NaCeTeS (R3m)
functional: r2SCAN+rVV10
electron density of states mass: 22 m_e
effective density of conduction states at 300 K: 2.6e+21 per cm³
distance to the next conduction band of its spin: 0.01 eV
hole density of states mass: 28 m_e
effective density of valence states at 300 K: 3.7e+21 per cm³
distance to the next valence band of its spin: 0.93 eV

tetragonal ordered Zr0.5Ti0.5Ag2 (P4/mmm)
functional: r²SCAN
volume: 18.0 Å³ per atom